Calculations on Ag<sub>2</sub>Mg<sub>2</sub>TeO<sub>6</sub> in C2/m with r2SCAN yield a field gradient Vzz (Ag) of -18.7 ×10²¹ V/m², a field gradient's asymmetry (Ag) of 0.07, a field gradient Vzz (Mg) of 1.12 ×10²¹ V/m², a field gradient's asymmetry (Mg) of 0.24, a quadrupole coupling size (Mg) of 5.40 MHz and a highest NQR line (Mg) of 1.60 MHz.
Calculations on Zr<sub>2</sub>ZnAl in P4/mmm with r2SCAN yield a field gradient Vzz (Zr) of 3.00 ×10²¹ V/m², a field gradient's asymmetry (Zr) of 0.07, a quadrupole coupling size (Zr) of 12.8 MHz, a highest NQR line (Zr) of 3.83 MHz, a field gradient Vzz (Zn) of -3.86 ×10²¹ V/m² and a field gradient's asymmetry (Zn) of 0.00.
Calculations on Ba<sub>4</sub>ZrAs<sub>4</sub> in P4<sub>2</sub>/nmc with r²SCAN+rVV10 yield a field gradient Vzz (Ba) of -3.82 ×10²¹ V/m², a field gradient's asymmetry (Ba) of 0.91, a quadrupole coupling size (Ba) of 21.8 MHz, a highest NQR line (Ba) of 12.3 MHz, a field gradient Vzz (Zr) of 1.39 ×10²¹ V/m² and a field gradient's asymmetry (Zr) of 0.00.
With r2SCAN, we obtain for NaPr2(SO4)2F3 in C2/c a field gradient Vzz (Na) of -0.39 ×10²¹ V/m², a field gradient's asymmetry (Na) of 0.69, a quadrupole coupling size (Na) of 0.981 MHz, a highest NQR line (Na) of 0.528 MHz, a field gradient Vzz (S) of -0.82 ×10²¹ V/m² and a field gradient's asymmetry (S) of 0.88.
Calculations on ScPd5Au6 in Immm with r2SCAN yield a field gradient Vzz (Sc) of 0.89 ×10²¹ V/m², a field gradient's asymmetry (Sc) of 0.93, a quadrupole coupling size (Sc) of 4.75 MHz and a highest NQR line (Sc) of 0.923 MHz.
With r2SCAN, we obtain for NaSrFe<sub>4</sub>As<sub>4</sub> in Cmmm a field gradient Vzz (Na) of 0.38 ×10²¹ V/m², a field gradient's asymmetry (Na) of 0.28, a quadrupole coupling size (Na) of 0.965 MHz, a highest NQR line (Na) of 0.489 MHz, a field gradient Vzz (Sr) of -1.91 ×10²¹ V/m² and a field gradient's asymmetry (Sr) of 0.37.
Calculations on PdAg<sub>4</sub>Au<sub>3</sub> in C2/m with r2SCAN yield a field gradient Vzz (Pd) of 2.65 ×10²¹ V/m², a field gradient's asymmetry (Pd) of 0.82, a quadrupole coupling size (Pd) of 42.3 MHz and a highest NQR line (Pd) of 11.5 MHz.
Calculations on Sc<sub>4</sub>C<sub>2</sub>ON in I-4m2 with r2SCAN yield a field gradient Vzz (O) of -0.06 ×10²¹ V/m², a field gradient's asymmetry (O) of 0.00, a quadrupole coupling size (O) of 0.039 MHz, a highest NQR line (O) of 0.012 MHz, a field gradient Vzz (N) of -0.17 ×10²¹ V/m² and a field gradient's asymmetry (N) of 0.00.
Calculations on Ba<sub>4</sub>SrAg<sub>5</sub> in P4/mmm with r2SCAN yield a field gradient Vzz (Sr) of 3.54 ×10²¹ V/m², a field gradient's asymmetry (Sr) of 0.00, a quadrupole coupling size (Sr) of 26.1 MHz and a highest NQR line (Sr) of 4.35 MHz.
Calculations on Cs<sub>2</sub>CaMgAs<sub>2</sub> in P-4m2 with r²SCAN+rVV10 yield a field gradient Vzz (As) of -11.5 ×10²¹ V/m², a field gradient's asymmetry (As) of 0.68, a quadrupole coupling size (As) of 86.8 MHz and a highest NQR line (As) of 46.6 MHz.
With r2SCAN, we obtain for Mn3Ni12Ga in P4/mmm a field gradient Vzz (Ga) of 0.04 ×10²¹ V/m², a field gradient's asymmetry (Ga) of 0.00, a quadrupole coupling size (Ga) of 0.180 MHz and a highest NQR line (Ga) of 0.090 MHz.
Calculations on Fe<sub>2</sub>CoRuP<sub>2</sub> in Pmc2<sub>1</sub> with r2SCAN yield a field gradient Vzz (Co) of -1.01 ×10²¹ V/m², a field gradient's asymmetry (Co) of 0.97, a quadrupole coupling size (Co) of 10.3 MHz, a highest NQR line (Co) of 1.98 MHz, a field gradient Vzz (Ru) of 5.08 ×10²¹ V/m² and a field gradient's asymmetry (Ru) of 0.60.
With r2SCAN, we obtain for YPd<sub>4</sub>CuZn<sub>2</sub> in R-3m a field gradient Vzz (Y) of -5.20 ×10²¹ V/m², a field gradient's asymmetry (Y) of 0.00, a field gradient Vzz (Cu) of -0.90 ×10²¹ V/m², a field gradient's asymmetry (Cu) of 0.00, a quadrupole coupling size (Cu) of 4.79 MHz and a highest NQR line (Cu) of 2.39 MHz.
With r²SCAN+rVV10, we obtain for La<sub>6</sub>Sb<sub>3</sub>As<sub>2</sub>P in C2/m a field gradient Vzz (As) of -0.54 ×10²¹ V/m², a field gradient's asymmetry (As) of 0.44, a quadrupole coupling size (As) of 4.03 MHz, a highest NQR line (As) of 2.08 MHz, a field gradient Vzz (P) of -0.26 ×10²¹ V/m² and a field gradient's asymmetry (P) of 0.80.
Calculations on Ba<sub>2</sub>MnTaO<sub>6</sub> in C2/c with r²SCAN+U yield a field gradient Vzz (Ba) of 2.98 ×10²¹ V/m², a field gradient's asymmetry (Ba) of 0.94, a quadrupole coupling size (Ba) of 17.0 MHz, a highest NQR line (Ba) of 9.68 MHz, a field gradient Vzz (Mn) of -3.82 ×10²¹ V/m² and a field gradient's asymmetry (Mn) of 0.38.
Calculations on Na₂BaGeTe₄ in I4̄2m, tetragonal with r²SCAN+rVV10 yield a field gradient Vzz (Te) of 55.1 ×10²¹ V/m² and a field gradient's asymmetry (Te) of 0.12.